DFT results

Q: What does r2SCAN+U give for AgMn(SO4)2 (space group C2/m)?
A: The electron mass (at 4° from the normal to the bc plane) is 4.0 m_e, the electron mass (along b) is 8.7 m_e and the electron mass (at 4° from c) is 22 m_e.

Q: What does r²SCAN give for LaPt<sub>2</sub>Zn<sub>3</sub> (space group P6/mmm)?
A: The colour CIELAB (L*) is 80, the colour CIELAB (a*) is 3, the colour CIELAB (b*) is 15 and the colour CIELAB (C*) is 15.

Task: estimate the r²SCAN result for Ag<sub>5</sub>Al<sub>5</sub>La<sub>2</sub> (space group Pmmm).
Answer: plasma frequency 4.41 eV, rms Fermi velocity 6.81 ×10⁵ m/s, resistivity times mean free path 18.0 ×10⁻¹⁶ Ω m², lowest plasma frequency 4.05 eV, highest plasma frequency 4.59 eV and resistivity times mean free path along best axis 16.3 ×10⁻¹⁶ Ω m²

Q: What does r²SCAN give for AgAl<sub>2</sub>Pd<sub>2</sub>Sc (space group P-3m1)?
A: The permittivity at 633 nm (ε1) is -7.8 and the permittivity at 633 nm (ε2) is 11.

Task: estimate the r²SCAN result for In<sub>3</sub>Nb<sub>2</sub>Ti<sub>3</sub> (space group Immm).
Answer: log moment slope with log volume 1.55 and hydrostatic bulk modulus 115 GPa

Task: estimate the r2SCAN+U result for Li<sub>2</sub>NiO<sub>7</sub>P<sub>2</sub> (space group P2<sub>1</sub>).
Answer: mean Bader charge (Li) 0.91 e, mean Bader charge (Ni) 1.44 e, mean Bader charge (P) 3.88 e and mean Bader charge (O) -1.58 e

Task: estimate the r2SCAN+rVV10 result for C<sub>14</sub>H<sub>15</sub>FeNO<sub>2</sub> (space group P2<sub>1</sub>).
Answer: mean Bader basin volume (N) 15.6 Å³, mean Bader basin volume (H) 6.1 Å³, mean Bader basin volume (Fe) 10.2 Å³, mean Bader basin volume (C) 9.7 Å³ and mean Bader basin volume (O) 14.4 Å³

Q: What does r²SCAN give for Ga<sub>2</sub>InSr<sub>8</sub> (space group C2/m)?
A: The resistivity times mean free path along worst axis is 161 ×10⁻¹⁶ Ω m² and the spin polarisation of current is 93 %.

Q: What does r2SCAN+rVV10 give for BaPdTe (space group P63/mmc)?
A: The hole mass (in the ab plane) is 0.14 m_e and the hole mass (along c) is 1.0 m_e.

Q: What does r2SCAN + SOC give for Br<sub>6</sub>CaNaSc (space group P-31c)?
A: The r2SCAN gap with the coupling is 3.42 eV.

Q: What does r²SCAN give for BaPtSn<sub>3</sub> (space group I4mm) (remark: metallic, and in good metals electrons carry most of the heat)?
A: The electronic thermal conductivity by Wiedemann Franz at 300 K is 34 W/(m K), the bulk over shear modulus is 2.18, the longitudinal sound speed is 3.62 km/s, the transverse sound speed is 1.93 km/s, the mean sound speed is 2.16 km/s, the Debye temperature is 214 K and the minimum lattice thermal conductivity is 0.46 W/(m K).

Task: estimate the r²SCAN result for GeMgO<sub>12</sub>S<sub>3</sub> (space group R3c).
Answer: elastic constant (C11) 112 GPa, elastic constant (C12) 31.3 GPa, elastic constant (C13) 87.6 GPa, elastic constant (C33) 151 GPa, elastic constant (C44) 60.6 GPa and elastic constant (C14) -16.4 GPa

Task: estimate the r2SCAN+rVV10 result for CrCsP<sub>2</sub>Se<sub>7</sub> (space group C2).
Answer: hole mass (at 8° from a) 3.8 m_e, hole mass (at 8° from the normal to the ab plane) 9.9 m_e and hole mass (along b) 11 m_e

Task: estimate the r²SCAN result for Ni<sub>6</sub>PdV (space group P4/mmm).
Answer: resistivity times mean free path along worst axis 9.58 ×10⁻¹⁶ Ω m² and spin polarisation of current 10 %

Q: What does r²SCAN give for AgAl<sub>2</sub>CrIr<sub>2</sub>Ti<sub>2</sub> (space group P-4m2)?
A: The magnetisation is 0.15 T and the spin polarisation at Fermi level is -29 %.

Task: estimate the r2SCAN+rVV10 result for BiPSe<sub>4</sub> (space group C2/c).
Answer: field gradient Vzz (Bi) 16.8 ×10²¹ V/m², field gradient's asymmetry (Bi) 0.62, quadrupole coupling size (Bi) 171 MHz, highest NQR line (Bi) 27.7 MHz, field gradient Vzz (P) -0.36 ×10²¹ V/m² and field gradient's asymmetry (P) 0.31